r2SCAN+rVV10 gives cubic Rb2O (110) on a rhombohedral TlSbTe2 (10-14) substrate a work of separation (WoS) of 0.745 J/m2, a d_min (film–substrate) of 2.00 Å and an interface dipole (ID) of -2.79 eV.

r2SCAN+rVV10 with HSE06 band edges predicts that GaSe on SnSe2 has a conduction band step from SnSe2 to GaSe of 1.67 eV.